Ge segregated at the Σ5 (210)[001] symmetric tilt grain boundary in bcc Mo, 0.89 nm² per solute atom
functional: RPBE
remark: the same calculation in r2SCAN missed its lab check
segregation energy at the most stable site, relative to a substitutional site in bulk Mo (negative = favorable segregation): -1.01 eV